formula & symmetry & case & method & mean density of states in a window of roughly ±0.2 eV centred on E$_F$ [states/eV per atom] \\
\hline
YFeIrSi2 & I-4m2 & +1% biaxial strain in the (001) plane & optB88-vdW & 0.422 \\